Computed values

Task: estimate the r²SCAN result for Si substituting for P (3-fold site) in Ca3Cu2Zn2P4 in P-3m1 (1 in 12).
Answer: substitution energy 1.66 eV

Task: estimate the HISS result for Sr2Zn5Sn3 in Cmm2.
Answer: density of states within about 0.4 eV of the Fermi level 0.211 states/eV per atom

Task: estimate the HISS result for a (11-20)-oriented CaCdPH surface in P6<sub>3</sub>mc, #186 (4.2 Å thick film).
Answer: electron affinity 2.25 eV

Task: estimate the WC result for Sr<sub>2</sub>CaMgCl<sub>8</sub> in Immm, #71.
Answer: calculated band gap 4.64 eV

Task: estimate the SCAN+rVV10 result for a (100)-oriented Pb<sub>3</sub>Sn<sub>2</sub>Se<sub>2</sub>Te<sub>3</sub> surface in C2/m, #12 (19.1 Å thick film) (remark: doubtful: it includes the strain energy of another functional's geometry).
Answer: surface energy 0.46 J/m2

Task: estimate the PET-OMat-S (machine-learned potential) result for MoRh<sub>2</sub> in Pnma, #62.
Answer: shear modulus (Hill average) 123.2 GPa, Young's modulus (Hill average) 319.1 GPa, Poisson's ratio (Hill average) 0.295, longitudinal speed of sound in a polycrystal 6.052 km/s, transverse speed of sound in a polycrystal 3.266 km/s and elastic Debye temperature 445.5 K

Q: What does SOGGA11 give for Zr<sub>2</sub>Au<sub>2</sub>In in P4<sub>2</sub>/mnm, #136?
A: The density of states within about 0.4 eV of the Fermi level is 0.592 states/eV per atom.

Task: estimate the r²SCAN result for a (110)-oriented V<sub>4</sub>Co<sub>5</sub> surface in I4/mmm, #139 (10.7 Å thick film).
Answer: work function 4.67 eV

Task: estimate the LDA result for BaCo<sub>2</sub>B<sub>2</sub> in I4/mmm, #139.
Answer: density of states within about 0.2 eV of the Fermi level 0.380 states/eV per atom

Task: estimate the PBEsol result for monoclinic Hg6SeSTe4 in Cm.
Answer: volume 32.0 Å³/atom

Q: What does r2SCAN-L give for N substituting for O (6-fold site) in Rb2LaNb2O7Cl in P4/mmm (14.3% N) (remark: doubtful: differences from other cells or methods may come from unequal k-meshes, smearings or other settings)?
A: The largest spin moment on one atom is 0.582 μB.

Q: What does HSE06 give for In substituting for Ge in L12 Ni3Ge in Pm-3m (1 in 8)?
A: The density of states within about 0.4 eV of the Fermi level is 0.517 states/eV per atom.